Sn2GeSiO8 (Imm2) by mBEEF (remark: doubtful: it includes the strain energy of another functional's geometry) -> formation enthalpy -2.02 eV atom⁻¹
TaMoB2 (Amm2) by PET-OMAD-S (machine-learned potential) -> formation enthalpy -0.73 eV atom⁻¹
LaRu2GeP (I4mm) by HSE06 -> formation enthalpy -1.08 eV atom⁻¹
Mg3Hg2O5 (Immm) by r2SCAN -> formation enthalpy -1.85 eV atom⁻¹
Ta2NbSb (P42/mmc) by PBEsol -> formation enthalpy -0.21 eV atom⁻¹
NiZnSi (Imma) by PBEsol -> formation enthalpy -0.20 eV atom⁻¹
LaHgPO (P4/nmm) by HSE06 -> formation enthalpy -1.71 eV atom⁻¹
Cd4HgS3Te2 (R3m) by rev-vdW-DF2 (remark: doubtful: it includes the strain energy of another functional's geometry) -> formation enthalpy -0.42 eV atom⁻¹